Computed values

## triclinic SrSb2F12 (space group P-1), V_F, site 2i at 0.44 0.79 0.09
HSE06 results
remark: further charges may be stable
transition level above valence band (+1/-1): 5.23 eV
transition level below conduction band (+1/-1): 2.01 eV

## Hg2CdZnS4 (space group I-42m), Al on Zn's site
r2SCAN with HSE06 band edges results
transition level above valence band (+1/0): 1.36 eV
transition level below conduction band (+1/0): 0.01 eV

## Ca3AlN3 (space group P21/c), interstitial N
r2SCAN with HSE06 band edges results
remark: further charges may be stable
transition level above valence band (-1/-3): 2.94 eV
transition level below conduction band (-1/-3): 0.70 eV

## monoclinic Na3ScF6 (sodium hexafluoroscandate) (space group P2_1/c), Sc_i
HSE06 results
transition level above valence band (0/-1): 8.93 eV
transition level below conduction band (0/-1): 0.40 eV